Compound & Symmetry & Method & Result \\
\hline
CaNiIO6 & P312 & r²SCAN & I–O nearest-neighbor distance 1.88 Å; Ni–O nearest-neighbor distance 1.95 Å; Ca–O nearest-neighbor distance 2.38 Å \\
Cu3As & I-43d & r²SCAN & Cu–As nearest-neighbor distance 2.40 Å \\
CeSbBr6 & C2/m & r²SCAN+rVV10 & Sb–Br nearest-neighbor distance 2.79 Å; Ce–Br nearest-neighbor distance 2.89 Å \\
HfZrPt2Cu2In2 & P-4m2 & r²SCAN & Cu–In nearest-neighbor distance 2.79 Å; Hf–Cu nearest-neighbor distance 2.79 Å; Hf–Pt nearest-neighbor distance 2.80 Å; Pt–In nearest-neighbor distance 2.80 Å; Zr–Pt nearest-neighbor distance 2.83 Å \\
TiCu2Zn3 & P4/mmm & r²SCAN & Cu–Zn nearest-neighbor distance 2.53 Å; Ti–Zn nearest-neighbor distance 2.77 Å \\
Sc2RuZnC & P4/mmm & r²SCAN & Ru–C nearest-neighbor distance 1.93 Å; Sc–C nearest-neighbor distance 2.27 Å; Sc–Zn nearest-neighbor distance 2.98 Å \\
CaPdBi & Pnma & r²SCAN & Pd–Bi nearest-neighbor distance 2.77 Å; Ca–Pd nearest-neighbor distance 3.24 Å \\
Ba6SrCa5 & C2/m & r²SCAN & Ba–Ca nearest-neighbor distance 4.21 Å; Sr–Ca nearest-neighbor distance 4.29 Å \\
La6Bi3SbTe2 & C2/m & r²SCAN+rVV10 & La–Sb nearest-neighbor distance 3.24 Å; La–Bi nearest-neighbor distance 3.25 Å; La–Te nearest-neighbor distance 3.29 Å \\
WNi6Sb & Pmm2 & r²SCAN & shortest Ni–Ni distance 2.47 Å; W–Ni nearest-neighbor distance 2.53 Å; Ni–Sb nearest-neighbor distance 2.56 Å \\
ZrNi8Zn3 & P3m1 & r²SCAN & shortest Ni–Ni distance 2.31 Å; Ni–Zn nearest-neighbor distance 2.63 Å; Zr–Ni nearest-neighbor distance 2.73 Å \\
LaCuPO & P4/nmm & r²SCAN & Cu–P nearest-neighbor distance 2.34 Å; La–O nearest-neighbor distance 2.37 Å \\
BaLaAuS3 & Cmcm & r²SCAN+rVV10 & Au–S nearest-neighbor distance 2.49 Å; La–S nearest-neighbor distance 2.88 Å; Ba–S nearest-neighbor distance 3.12 Å \\
FeP3O9 & P-1 & r²SCAN+U & P–O nearest-neighbor distance 1.46 Å; Fe–O nearest-neighbor distance 1.92 Å \\
C6H8O4Zn & P-1 & r²SCAN+rVV10 & H–C nearest-neighbor distance 1.09 Å; C–O nearest-neighbor distance 1.26 Å; Zn–O nearest-neighbor distance 1.91 Å \\
Y2CClF & P3m1 & r²SCAN+rVV10 & Y–F nearest-neighbor distance 2.30 Å; Y–C nearest-neighbor distance 2.46 Å; Y–Cl nearest-neighbor distance 2.81 Å \\
ScRh6As4 & P-6m2 & r²SCAN & Rh–As nearest-neighbor distance 2.38 Å; Sc–As nearest-neighbor distance 2.99 Å \\
Ca2NiGe & R3m & r²SCAN+rVV10 & Ni–Ge nearest-neighbor distance 2.35 Å; Ca–Ge nearest-neighbor distance 3.02 Å; Ca–Ni nearest-neighbor distance 3.02 Å \\
Li4MgTeO6 & C2 & r²SCAN & Te–O nearest-neighbor distance 1.92 Å; Mg–O nearest-neighbor distance 2.06 Å; Li–O nearest-neighbor distance 2.07 Å \\
MnPd7Sb2As2 & I4/mmm & r²SCAN & Pd–As nearest-neighbor distance 2.44 Å; Pd–Sb nearest-neighbor distance 2.68 Å; Mn–Pd nearest-neighbor distance 2.75 Å \\
Cr2PdPt5 & Pbam & r²SCAN & Cr–Pt nearest-neighbor distance 2.75 Å; Pd–Pt nearest-neighbor distance 2.75 Å; shortest Pt–Pt distance 2.75 Å \\
Eu3ZnNb2O9 & P-3m1 & r²SCAN & Nb–O nearest-neighbor distance 1.92 Å; Zn–O nearest-neighbor distance 2.04 Å; Eu–O nearest-neighbor distance 2.82 Å \\
C5H11Cl2NO2PtS & P1 & r²SCAN+rVV10 & Pt–Cl nearest-neighbor distance 2.33 Å \\
Ni6In2AlSn3 & Pmm2 & r²SCAN & shortest Ni–Ni distance 2.48 Å; Ni–Al nearest-neighbor distance 2.57 Å; Ni–Sn nearest-neighbor distance 2.57 Å; Ni–In nearest-neighbor distance 2.60 Å \\